Calculated properties

## K2BaGe4B14N14 (P1)
DFT-HSE06 results
calculated band gap with SOC: 1.63 eV

## Mg6Zn14MoTe3O32 (C2)
DFT-HSE06 results
calculated band gap with SOC: 3.30 eV
volumetric mass density: 5.47 g/cm^3
formation energy ΔE_cp relative to the most competing phases: 36 meV/atom

## Mg11RuW12O48 (C2)
r²SCANh results
calculated band gap with SOC: 1.86 eV
volumetric mass density: 7.10 g/cm^3
formation energy ΔE_cp relative to the most competing phases: 9 meV/atom

## ZnGa4GeSi3O15 (P21/m)
DFT-HSE06 results
calculated band gap with SOC: 4.23 eV
volumetric mass density: 4.30 g/cm^3
formation energy ΔE_cp relative to the most competing phases: 68 meV/atom

## La31IrO48 (R-3)
DFT-HSE06 results
calculated band gap with SOC: 2.56 eV
volumetric mass density: 6.08 g/cm^3
formation energy ΔE_cp relative to the most competing phases: 33 meV/atom

## MgZn8GeF20 (C2/m)
DFT-HSE06 results
calculated band gap with SOC: 4.64 eV
volumetric mass density: 4.59 g/cm^3
formation energy ΔE_cp relative to the most competing phases: 38 meV/atom

## sodium arsenide (P63/mmc), temperature: 300, carriers: electrons, doping: 19
DFT-r2SCAN results
calculated band gap with SOC: 0.64 eV

## Ga23Sn6IrO48 (P1)
r²SCANh results
calculated band gap with SOC: 1.06 eV
volumetric mass density: 6.05 g/cm^3
formation energy ΔE_cp relative to the most competing phases: 22 meV/atom

## Zn31SnTe32 (P-43m)
DFT-HSE06 results
calculated band gap with SOC: 1.20 eV

## AlPSeS3 (P-4)
HSE06+D3 results
calculated band gap with SOC: 2.72 eV
formation energy ΔE_cp relative to the most competing phases: 32 meV/atom

## PdSb32O47 (P1)
r²SCANh results
calculated band gap with SOC: 2.37 eV
volumetric mass density: 5.70 g/cm^3
formation energy ΔE_cp relative to the most competing phases: 35 meV/atom

## (NH4)8(ClO4)(IO4)7 (P-4)
HSE06+D3 results
calculated band gap with SOC: 4.19 eV
volumetric mass density: 2.98 g/cm^3
formation energy ΔE_cp relative to the most competing phases: 352 meV/atom

## In6Ga17IrO36 (P1)
DFT-HSE06 results
calculated band gap with SOC: 1.51 eV
volumetric mass density: 6.38 g/cm^3
formation energy ΔE_cp relative to the most competing phases: 18 meV/atom

## CuGa7Ti8O28 (P1)
DFT-HSE06 results
calculated band gap with SOC: 2.20 eV
volumetric mass density: 4.13 g/cm^3
formation energy ΔE_cp relative to the most competing phases: 116 meV/atom

## Sr19Ga2Sn19O40 (C2)
HSE06+D3 results
calculated band gap with SOC: 0.40 eV
volumetric mass density: 5.02 g/cm^3
formation energy ΔE_cp relative to the most competing phases: 241 meV/atom

## AuIn15Sn16O56 (R-3m)
DFT-HSE06 results
calculated band gap with SOC: 1.72 eV